With HSE06 (relaxed in HSE06), we obtain for an O vacancy in amorphous Ga-Zn oxide (Ga:Zn = 1:1) (32 sampled sites that can trap electrons, Fermi level at the conduction band minimum) (remark: a learned potential made the glass; not checked against measurements) a fraction of sites for which q = +2 is the stable charge state of 16 %.